Simulation summary

At the r2SCAN level, an In atom (bonded to 6 O at 2.11 to 2.28 Å) in amorphous indium gallium zinc oxide with an atomic ratio of In:Ga:Zn = 1:4:1 (undefected host, quenched structure no. 8) (remark: such values missed their lab check, which had only other elements; a learned potential made the glass; the sign means little, as η is near 1) shows a ¹¹⁵In NQCC (C_Q) of 154 MHz and an asymmetry η<sub>Q</sub> of the quadrupole coupling tensor of 0.90.